Calculated properties

CuF11PdZr2 [No. 12] by r2SCAN meta-GGA => magnetic moment 0.1 Bohr magnetons per atom
alpha-NaFeO2-type CeKS2 by r2SCAN+rVV10 => magnetic moment 0.2 Bohr magnetons per atom
Cu4O(AsO4)2 [P-1] by r2SCAN meta-GGA => magnetic moment 0.0 Bohr magnetons per atom
CaIrO6Pt [No. 163] by r2SCAN meta-GGA => magnetic moment 0.0 Bohr magnetons per atom
N5PY3 [No. 140] by r2SCAN meta-GGA => magnetic moment 0.1 Bohr magnetons per atom
O12Ru2Sr6Ti [No. 12] by r2SCAN meta-GGA => magnetic moment 0.0 Bohr magnetons per atom
Cu2Mg11O13 [C2/m] by r2SCAN meta-GGA => magnetic moment 0.0 Bohr magnetons per atom
Pt3Y7 [No. 186] by r2SCAN meta-GGA => magnetic moment 0.3 Bohr magnetons per atom
FeO24P6Ti4 [No. 2] by r2SCAN+U => magnetic moment 0.1 Bohr magnetons per atom
trimanganese carbide [No. 62] by r2SCAN meta-GGA => magnetic moment 0.7 Bohr magnetons per atom
Ca2MnO6Rh [No. 11] by r2SCAN+U => magnetic moment 0.2 Bohr magnetons per atom
BaIrO6Ru [No. 149] by r2SCAN meta-GGA => magnetic moment 0.0 Bohr magnetons per atom
beta-copper divanadate by r2SCAN meta-GGA => magnetic moment 0.0 Bohr magnetons per atom
O4TiV [No. 31] by r2SCAN+U => magnetic moment 0.2 Bohr magnetons per atom
magnesium chromite [No. 63] by r2SCAN+U => magnetic moment 0.0 Bohr magnetons per atom
La-438 [No. 139] by r2SCAN+U => magnetic moment 0.0 Bohr magnetons per atom
Ba3MoNb2O9 [No. 164] by r2SCAN+U => magnetic moment 0.1 Bohr magnetons per atom
CoF6Ti [No. 148] by r2SCAN+U => magnetic moment 0.0 Bohr magnetons per atom
dimanganese arsenide [No. 6] by r2SCAN meta-GGA => magnetic moment 0.0 Bohr magnetons per atom
CClGd2 [No. 166] by r2SCAN meta-GGA => magnetic moment 3.7 Bohr magnetons per atom
Al2MnO8Te [No. 65] by r2SCAN+U => magnetic moment 0.0 Bohr magnetons per atom
barium superoxide [No. 15] by r2SCAN meta-GGA => magnetic moment 0.4 Bohr magnetons per atom
double perovskite strontium nickel molybdate [No. 87] by r2SCAN+U => magnetic moment 0.0 Bohr magnetons per atom
cerium(III) oxychloride [No. 129] by r2SCAN+U => magnetic moment 0.3 Bohr magnetons per atom